- B<sub>2</sub>CTe, 2D form, two layers, turned 180°, B over B: rev-vdW-DF2 density of states within about 0.2 eV of the Fermi energy 0.216 states/eV per atom, adhesion energy between the two layers 0.627 J m-2
- BiSbSe<sub>2</sub>Te, 2D form, two layers, parallel, Se over Te: PBEsol+D3(BJ) E<sub>vac</sub> − E<sub>VBM</sub> 5.22 eV